Computed values

Crystal & Case & Theory & Remark & Result \\
\hline
hydrogen-terminated germanium (111) with one Ge-H bond per top-layer atom & etch step (*Ge)Si(OH)3 + H2O(g) → *GeH + Si(OH)4(g) (H2O breaking the last Si-Ge back bond), 1.25 nm² supercell & transition-state theory on rev-vdW-DF2//r²SCAN+rVV10 & r2SCAN+rVV10 missed its lab check on barriers & log10 of the reaction rate per free site in s⁻¹ from the gas phase at 1 Torr and 25 °C -10.4; log10 of the reaction rate per free site in s⁻¹ from the gas phase at 1 Torr and 250 °C -5.1; log10 of the reaction rate per free site in s⁻¹ from the gas phase at 1 Torr and 600 °C -2.2; log base 10 of the per-second reaction rate constant of the adsorbed species at 25 °C -6.8; log base 10 of the per-second reaction rate constant of the adsorbed species at 250 °C 1.3; log base 10 of the per-second reaction rate constant of the adsorbed species at 600 °C 5.6 \\
α-cristobalite SiO$_2$(101) with a single-silanol surface concentration of 4.9 × 10¹⁴ cm⁻² & reaction O-SiH2(NMe2)* + H2O → O-SiH2(OH)* + HNMe2 (co-reactant's ligand exchange; following O-H* + SiH2(NMe2)2 → O-SiH2(NMe2)* + HNMe2; the grafted Si is bonded to one O of the surface), 1.63 nm² surface cell & transition-state theory on HSE06-D3(BJ)//r²SCAN+rVV10 with a ωB97M-V cluster correction & r2SCAN+rVV10 missed its lab check on barriers & log10 of the reaction rate per free site (s⁻¹) from the gas phase at 1 Torr and 100 °C -0.3; log10 of the reaction rate per free site (s⁻¹) from the gas phase at 1 Torr and 200 °C -0.1; log10 of the reaction rate per free site (s⁻¹) from the gas phase at 1 Torr and 300 °C 0.1; log10 of the reaction rate per free site (s⁻¹) from the gas phase at 1 Torr and 400 °C 0.2; base-10 log of the elementary-step rate constant, in s⁻¹, from the adsorbed initial state at 100 °C 2.1; base-10 log of the elementary-step rate constant, in s⁻¹, from the adsorbed initial state at 200 °C 4.0 \\